Computed values

O-deficient site (V_O) with 2 H added, close to the a-Al2O3/a-InGa3Zn2O8 interface, at a depth of 2.6 Å in amorphous InGa3Zn2O8 from interface 1
functional: HSE06
remark: one site in one model; a metastable level; the passivant doesn't stay bonded at the defect; includes a wider rearrangement of the stack; an unsure charge correction; its depth differs with its charge; this method missed its lab check
transition level above valence band of amorphous InGa3Zn2O8 (+3/+2): 1.73 eV